Calculations on ZrNiGa in P63/mmc, No. 194 with r²SCAN yield an energy of formation of -0.60 eV/atom.
With r2SCAN+rVV10, we obtain for Cs2Nb3Cl9 in C2/m an energy of formation of -1.85 eV/atom.